{"compound": "Si(111), with one OH on each top Si atom", "system": "ordered monolayer of the silanetriol C4H12O3Si (O-H* + R-Si(OH)3 → O-Si(OH)2R* + H2O, R = butyl), 3.91 molecules per nm², 2 per cell", "method": "r2SCAN+rVV10 on rev-vdW-DF2 geometries", "remark": "this kind of calculation missed its lab check; such changes were mostly too negative; the silanes aren't cross-linked", "work function change upon coating (vacuum level shift, no band bending) [eV]": 0.40}
{"compound": "unpassivated (110) face of rutile-structured SnO₂", "system": "ordered monolayer of the phosphonic acid C12H27O3P (R-PO(OH)2 → RPO3H* + H*, R = dodecyl, H* on a surface anion), molecules packed at 4.66 per nm², 2 to a cell", "method": "rev-vdW-DF2", "remark": "this kind of calculation missed its lab check; sensitive to the slab's thickness; such changes were mostly too negative; not every molecule is bonded to the surface", "work function change upon coating (vacuum level shift, no band bending) [eV]": -2.10}